Task: estimate the r2SCAN+U+rVV10 result for CrNi4LiO6 (C2/m, monoclinic).
Answer: total magnetic moment per atom 0.0 μB/atom

Task: estimate the DFT-r2SCAN result for BeBa3O4 (R-3c, rhombohedral).
Answer: static relative permittivity 20

Q: What does r2SCAN+rVV10 give for SnIn8Hg2Se3S13 (R3m, rhombohedral)?
A: The bulk modulus K is 65 GPa.

Task: estimate the r2SCAN+rVV10 result for WSnCu6Se8 (F-43m, cubic).
Answer: area-averaged γ of the equilibrium crystal shape (ECS) 0.44 J/m², percentage of total facet area from the dominant form in the equilibrium morphology 100 %, ECS flatness 1, particle elongation (Gibbs–Wulff construction) 1, ECS sphericity 0.90 and E_f of a 5 nm nanoparticle -0.269 eV per atom

Q: What does DFT-r2SCAN give for Ni2Ga2Ge (P-3m1) (slab: large)?
A: The r²SCAN adsorption energy of H is -0.16 eV, the r²SCAN adsorption energy of CO is -1.18 eV and the r²SCAN adsorption energy difference ΔE_H − ΔE_CO is 1.02 eV.

Task: estimate the r2SCAN+rVV10 result for the (0001) surface of Li5Si2 (R-3m).
Answer: surface energy σ 0.8 J/m²

Task: estimate the r2SCAN+rVV10 result for Ta3Ru8Al3Sn2 (P4/mmm).
Answer: bulk modulus K 251 GPa

Task: estimate the DFT-r2SCAN result for Nb2AlLi7O10 (P-1, triclinic).
Answer: shear modulus G 68 GPa and tensile modulus 168 GPa

Task: estimate the r2SCAN+rVV10 result for KSb5S8 (Pc, monoclinic).
Answer: atomic volume 26 Å³/atom

Task: estimate the DFT-r2SCAN result for Ti5Os4 (R-3).
Answer: atomic volume 15 Å³/atom

Task: estimate the an optimally tuned hybrid (PBE-based) result for MgZnAl4O8 (Pmma).
Answer: tuned amount of Fock exchange in the short range 36.0 % and Wannier spread Ω of the orbital used for tuning 0.86 Å²

Task: estimate the DFT-r2SCAN result for Mo15N16 (Cm, monoclinic).
Answer: calculated bandgap 0.0 eV

Q: What does DFT-HSE06 give for NiZnAg2O4 (C2/c, monoclinic)?
A: The calculated lowest direct bandgap is 1.75 eV.

Task: estimate the DFT-HSE06 result for WTaAgO6 (R3, rhombohedral).
Answer: calculated bandgap 3.3 eV

Q: What does r2SCAN+rVV10 give for MgPt2 (P-3m1)?
A: The density is 15.08 g/cc, the cohesive energy is 5.19 eV per atom and the density of states at the Fermi energy is 0.397 per eV per atom.

Task: estimate the DFT-r2SCAN result for In2PtSc3 (P-3m1, trigonal).
Answer: total magnetic moment per atom 0.0 μB/atom

Task: estimate the DFT-r2SCAN result for a (321)-oriented surface of W5Ge3 (I4/mcm, tetragonal).
Answer: workfunction 4.5 eV

Q: What does r2SCAN+U give for NiZnBa2O5 (Pmc2_1, orthorhombic)?
A: The shear modulus G is 47 GPa and the tensile modulus is 119 GPa.

Q: What does DFT-r2SCAN give for hydrogen in an interstitial position in Pt2ScY2 (R-3, rhombohedral)?
A: The interstitial hydrogen binding energy is 0.83 eV, the V(host + one H atom) − V(host) is -4.8 Å3 and the Δμ_tot of the cell upon incorporation of a single H atom is 0.00 Bohr magnetons.

Q: What does the study of a defect (r2SCAN+rVV10, against HSE06's band edges) give for hydrogen in an interstitial position in ZnHgSi2As4 (I-4, tetragonal)?
A: The mid-gap defect formation energy in the most favourable chemical-potential limit is 1.73 eV.

Q: What does DFT-r2SCAN give for the (100) surface of Zr2Ti6N7 (Fm-3m)?
A: The surface energy σ is 1.6 J/m².

Task: estimate the r2SCAN, of the electrons alone, at long wavelengths result for BaTa2O6 (P-31m).
Answer: linear birefringence 0.240 and index of refraction 1.924

Q: What does r2SCAN+rVV10 give for AlGa2N3 (Cmc2_1, orthorhombic)?
A: The ΔE vs. competing phases is 1 meV/atom and the cohesive energy is 5.07 eV per atom.

Task: estimate the DFT-r2SCAN result for the (014) surface of Ti4GeSi3 (P21/m).
Answer: workfunction 4.4 eV